ordered Sn₀.₃₇₅Si₀.₆₂₅ in #156 was studied in PBE, where its V/N equals 25.6 A^3/atom.
ordered Si₀.₅Ge₀.₂₅Sn₀.₂₅ in #156 (biaxially strained by +1.6% in the (112̄0) plane) was studied in rSCAN, where its DOS within ~0.2 eV of E_F equals 0.181 states/eV per atom.
Within PBE, a freestanding sheet of InGaSe₃ (-1% in-plane uniaxial strain perpendicular to the shortest lattice vector) (remark: doubtful) is found to have a CBM depth below vacuum of 5.75 eV.
Within PET-OMat-S+D3(BJ) (machine-learned potential), ZrTiO4 in Cm (remark: doubtful) is found to have a V/N of 13.6 A^3/atom.